Computed values

Compound, System, Functional, Remark, Initial-state contribution to the O 1s binding energy shift from the average over O atoms in the defect-free film [eV], "O 1s binding energy shift without final-state effects, relative to the same atom in the absence of the defect [eV]"
InGaZnO4 quenched into the amorphous state at 270 K ps⁻¹, "O atom (bonded to 1 In and 3 Zn; 2.69 Å from the defect) at an O vacancy holding two H (charge +2; as one H on metal and a hydroxyl; the missing O was bonded to 1 In, 1 Ga and 2 Zn; nearest metals Ga at 1.8 Å, In at 2.1 Å, Zn at 2.4 Å, Zn at 2.5 Å and In at 3.5 Å)", r2SCAN meta-GGA, "not checked against measurements; a learned potential made the glass; without the cell's charged background, about 0.2 eV higher per unit of positive charge; with the core hole its sign may differ", 0.39, 0.44
amorphous In-Ga-Zn oxide (In:Ga:Zn = 3:1:2), "O atom (bonded to 1 In and 2 Zn; 3.93 Å from the defect) at an O vacancy holding two H (charge 0; as two H on metals; the missing O was bonded to 4 In; nearest metals In at 1.9 Å, In at 2.2 Å, In at 2.4 Å, In at 2.4 Å and Ga at 3.4 Å)", r2SCAN meta-GGA, not checked against measurements; a learned potential made the glass; with the core hole its sign may differ, 0.02, -0.02
a-In-Zn-O (cation ratio In:Zn = 5:1), "O atom (bonded to 1 In and 2 Zn; 1.65 Å from the defect) at interstitial H (charge +1; as a hydroxyl; nearest metals Zn at 2.2 Å, In at 2.5 Å, In at 2.5 Å, Zn at 2.7 Å and In at 2.8 Å)", r2SCAN meta-GGA, "not checked against measurements; a learned potential made the glass; without the cell's charged background, about 0.2 eV higher per unit of positive charge; with the core hole its sign may differ", -0.30, 0.15
amorphous oxide with a metal composition of In:Ga:Zn = 5:1:3, "O atom (bonded to 3 In and 1 Zn; 3.86 Å from the defect) at interstitial H (charge -1; as H on metal; nearest metals In at 1.9 Å, In at 2.1 Å, Ga at 2.2 Å, Zn at 3.0 Å and Zn at 3.1 Å)", r2SCAN meta-GGA, "not checked against measurements; a learned potential made the glass; usually not the lowest form at this charge; without the cell's charged background, about 0.2 eV higher per unit of positive charge; with the core hole its sign may differ", -0.09, -0.10
amorphous In-Ga-Zn oxide (In:Ga:Zn = 1:3:2), "O atom (bonded to 3 Ga; 3.72 Å from the defect) at an O vacancy (charge 0; the missing O was bonded to 1 In and 2 Ga; nearest metals Ga at 1.5 Å, Ga at 1.6 Å, In at 2.7 Å, Zn at 3.3 Å and In at 3.5 Å)", r2SCAN meta-GGA, not checked against measurements; a learned potential made the glass; with the core hole its sign may differ, 0.20, -0.12
non-crystalline In2O3, "O atom (bonded to 3 In; 3.30 Å from the defect) at an O vacancy holding one H (charge -1; as H on metal; the missing O was bonded to 3 In; nearest metals In at 1.4 Å, In at 1.9 Å, In at 2.3 Å, In at 3.1 Å and In at 3.8 Å)", r2SCAN meta-GGA, "not checked against measurements; a learned potential made the glass; metals trap two of the electrons, and in HSE06 such forms are almost never as stable as charge +1; without the cell's charged background, about 0.2 eV higher per unit of positive charge; with the core hole its sign may differ", -0.49, -0.09
amorphous oxide with a metal composition of In:Ga:Zn = 1:1:4, "O atom (bonded to 2 In and 1 Zn; 3.64 Å from the defect) at an O vacancy (charge +2; the missing O was bonded to 1 In, 1 Ga and 1 Zn; nearest metals In at 2.2 Å, Zn at 2.3 Å, Ga at 2.8 Å, Zn at 3.1 Å and Zn at 3.4 Å)", r2SCAN meta-GGA, "not checked against measurements; a learned potential made the glass; without the cell's charged background, about 0.2 eV higher per unit of positive charge; with the core hole its sign may differ", 0.04, 0.30
amorphous oxide with a metal composition of In:Ga:Zn = 1:1:2, "O atom (bonded to 2 In and 2 Zn; 2.62 Å from the defect) at an O vacancy holding one H (charge -1; as H on metal; the missing O was bonded to 2 Ga and 1 Zn; nearest metals Ga at 1.6 Å, Zn at 2.0 Å, In at 3.0 Å, Zn at 3.2 Å and Zn at 3.4 Å)", r2SCAN meta-GGA, "not checked against measurements; a learned potential made the glass; it may ionize in a larger cell; metals trap two of the electrons, and in HSE06 such forms are almost never as stable as charge +1; includes a lasting rearrangement of the glass; without the cell's charged background, about 0.2 eV higher per unit of positive charge; with the core hole its sign may differ", 0.16, 0.34
a-In-Ga-O (cation ratio In:Ga = 1:2), "O atom (bonded to 1 In and 2 Ga; 3.88 Å from the defect) at an O vacancy (charge +2; the missing O was bonded to 2 In and 1 Ga; nearest metals Ga at 2.1 Å, In at 2.4 Å, In at 2.7 Å, Ga at 3.0 Å and Ga at 3.4 Å)", r2SCAN meta-GGA, "not checked against measurements; a learned potential made the glass; without the cell's charged background, about 0.2 eV higher per unit of positive charge; with the core hole its sign may differ", -0.02, 0.07
amorphous oxide with a metal composition of In:Ga:Zn = 1:2:1, "O atom (of a hydroxyl; neighbours Ga at 2.07 Å (which has 5 O), In at 2.23 Å (6 O), In at 2.25 Å (5 O); H at 0.978 Å; 0.98 Å from the defect) at interstitial H (charge +1; as a hydroxyl; nearest metals Ga at 2.5 Å, In at 2.7 Å, Zn at 2.7 Å, In at 2.9 Å and Ga at 2.9 Å)", r2SCAN meta-GGA, "not checked against measurements; a learned potential made the glass; without the cell's charged background, about 0.2 eV higher per unit of positive charge; with the core hole its sign may differ", 0.63, 1.06
amorphous oxide with a metal composition of In:Ga:Zn = 4:2:3, "O atom (bonded to 2 In and 2 Zn; 3.18 Å from the defect) at an O vacancy (charge 0; the missing O was bonded to 1 In, 1 Ga and 2 Zn; nearest metals Ga at 1.7 Å, Zn at 1.9 Å, Zn at 2.0 Å, In at 2.9 Å and Ga at 3.2 Å)", r2SCAN meta-GGA, not checked against measurements; a learned potential made the glass; with the core hole its sign may differ, 0.15, -0.04
a-In-Zn-O (cation ratio In:Zn = 2:1), "O atom (bonded to 1 In and 2 Zn; 2.63 Å from the defect) at an O vacancy holding two H (charge 0; as two H on metals; the missing O was bonded to 2 In and 2 Zn; nearest metals In at 2.1 Å, Zn at 2.2 Å, Zn at 2.3 Å, In at 2.3 Å and Zn at 3.3 Å)", r2SCAN meta-GGA, not checked against measurements; a learned potential made the glass; with the core hole its sign may differ, -0.23, -0.02
amorphous oxide with a metal composition of In:Ga:Zn = 5:1:6, "O atom (bonded to 3 In and 1 Zn; 2.61 Å from the defect) at an O vacancy (charge +2; the missing O was bonded to 2 In and 2 Zn; nearest metals Zn at 2.0 Å, Zn at 2.4 Å, In at 2.4 Å, In at 2.7 Å and Zn at 3.0 Å)", r2SCAN meta-GGA, "not checked against measurements; a learned potential made the glass; without the cell's charged background, about 0.2 eV higher per unit of positive charge; with the core hole its sign may differ", 0.42, 0.41
a-In-Zn-O (cation ratio In:Zn = 1:1), "O atom (bonded to 3 In and 1 Zn; 3.49 Å from the defect) (the higher in shift of 2 such) at an O vacancy (charge 0; the missing O was bonded to 1 In and 3 Zn; nearest metals Zn at 1.5 Å, Zn at 1.7 Å, Zn at 1.7 Å, Zn at 2.7 Å and In at 3.0 Å)", r2SCAN meta-GGA, not checked against measurements; a learned potential made the glass; it may ionize in a larger cell; includes a lasting rearrangement of the glass; with the core hole its sign may differ, -0.17, 0.10
a-In-Ga-O (cation ratio In:Ga = 3:1), "O atom (bonded to 2 In and 2 Ga; 3.31 Å from the defect) at interstitial H (charge -1; as H on metal; nearest metals In at 1.8 Å, In at 2.0 Å, Ga at 3.3 Å, Ga at 3.4 Å and Ga at 3.5 Å)", r2SCAN meta-GGA, "not checked against measurements; a learned potential made the glass; usually not the lowest form at this charge; includes a lasting rearrangement of the glass; without the cell's charged background, about 0.2 eV higher per unit of positive charge; with the core hole its sign may differ", 0.06, -0.16
amorphous Ga2O3, "O atom (bonded to 3 Ga; 3.25 Å from the defect) at interstitial H (charge -1; as a hydroxyl; nearest metals Ga at 2.4 Å, Ga at 2.4 Å, Ga at 2.5 Å, Ga at 2.8 Å and Ga at 3.2 Å)", r2SCAN meta-GGA, "not checked against measurements; a learned potential made the glass; metals trap two of the electrons, and in HSE06 such forms are almost never as stable as charge +1; includes a lasting rearrangement of the glass; without the cell's charged background, about 0.2 eV higher per unit of positive charge; with the core hole its sign may differ", 0.30, -0.01
amorphous oxide with a metal composition of In:Ga:Zn = 2:3:1, "O atom (bonded to 3 Ga and 1 Zn; 2.66 Å from the defect) at interstitial H (charge -1; as H on metal; nearest metals Zn at 1.6 Å, Ga at 2.6 Å, Ga at 2.7 Å, Ga at 3.1 Å and Ga at 3.1 Å)", r2SCAN meta-GGA, "not checked against measurements; a learned potential made the glass; usually not the lowest form at this charge; without the cell's charged background, about 0.2 eV higher per unit of positive charge; with the core hole its sign may differ", -0.13, -0.51
amorphous oxide with a metal composition of In:Ga:Zn = 2:1:1, "O atom (bonded to 3 In and 1 Ga; 3.90 Å from the defect) at interstitial H (charge -1; as H on metal; nearest metals In at 1.8 Å, Ga at 2.6 Å, Zn at 2.7 Å, Zn at 2.7 Å and In at 2.7 Å)", r2SCAN meta-GGA, "not checked against measurements; a learned potential made the glass; usually not the lowest form at this charge; includes a lasting rearrangement of the glass; without the cell's charged background, about 0.2 eV higher per unit of positive charge; with the core hole its sign may differ", 0.43, -0.02